Simulation summary

ZnCdMg₂O₄ in P3m1, (112̄0) face, 8.3 Å thick layer / SOGGA / electron affinity: 4.0 eV
lithium gallate in I4̄2d, (110) face, 9.5 Å thick layer / HSE06 / electron affinity: 2.9 eV
CdCa₂AsSb in Cmc2₁, (100) face, 8.8 Å thick layer / WC / electron affinity: 2.7 eV
MgCdHg3S5 in R3m, (11-20) surface, 8.3 Å film / HSEsol / electron affinity: 4.3 eV
PtSnO₄ in I4₁md, (110) face, 6.9 Å thick layer / PBEsol / electron affinity: 6.4 eV
HgCuSI in Pna2₁, (010) face, 12.5 Å thick layer / PBEsol / electron affinity: 4.3 eV
AlAuS₂ in P2/c, (010) face, 10.6 Å thick layer / PBEsol / electron affinity: 4.1 eV
PtGeTe in Pca2₁, (010) face, 12.6 Å thick layer / HISS / electron affinity: 5.1 eV
H₃OBr, neutral point defect V_{Br} in a sheet, periodic cell with 35 atoms / LDA (remark: doubtful) / electron affinity: 3.5 eV
MnCa₅P₄ in Cm, (010) face, 4.0 Å thick layer / r2SCAN+rVV10 (remark: not the ground state) / electron affinity: 2.3 eV
Hg₂CdSTe₂ in Imm2, (100) face, 8.9 Å thick layer / PBEsol / electron affinity: 4.6 eV
MoW₄S₇Se₃ in Cm, 2D slab, 2-layer / HSE06+D3(BJ) (remark: doubtful) / electron affinity: 4.0 eV